Computed values

We ran RPBE on r2SCAN geometries on Mo diffusing by the vacancy mechanism in ScAl intermetallic (Pm$\bar{3}$m) (from substitutional Mo on the Sc sublattice plus an Sc vacancy, the most stable pair having Mo on an Al site) and found that its Mo magnetic moment at the saddle point is 0 Bohr magnetons.